Calculated properties

Within DFT-PBEsol, the band of the bend of OH bonded to Si (mixed with the Si-O stretch of OH bonded to Si; the lower in wavenumber of 2 such; 3 modes per cell) at the reacting site after the step O-H* + Hf(OMe)4 → O-Hf(OMe)3* + MeOH on hydroxylated α-cristobalite SiO2(101) (single silanols, 4.9 OH/nm²) (1.6 nm² cell) (remark: not checked against measurements; the product may have lower forms; rough, from few k-points) is found to have an in-plane infrared intensity I_x + I_y per cell of 310 km/mol.